Simulation summary

At the r²SCAN level, an extra Rh atom in amorphous As2Se3 (charge +2, mean over cells' lowest sites) (remark: this method missed its lab check; a learned potential made the glass; the guest binds to a flaw of the glass in some cells; charge or spin leaves the guest in some cells) shows a first-neighbour distance of the Rh atom of 2.40 Å.
According to r²SCAN, rhodium interstitial in amorphous Si₄O₅N₂ (q = +3, ensemble mean over amorphous models, lowest-energy site in each) (remark: this method missed its lab check; a learned potential made the glass) has a first-neighbour distance of the Rh atom of 1.92 Å.
At the GGA-PBEsol level, Rh on Ta's site at the 1/2⟨111⟩ 71° mixed dislocation in Ta (Im-3m) (Burgers vector 1/2⟨111⟩, line along ⟨111⟩, glide plane (110), one defect per 8.5 Å of line) shows a nearest-neighbor distance of Rh in the bulk of 2.81 Å and a Löwdin atomic charge on Rh (bulk) of 0.25 e.